Formula, Space group, Functional, Result
tetragonal Ti3Pd5, P4/mmm, GGA-PBE, density of states within about 0.2 eV of the Fermi level 0.675 states/eV per atom
orthorhombic ordered Ge0.5Si0.5C, Amm2, rev-vdW-DF2, formation energy 0.55 eV/atom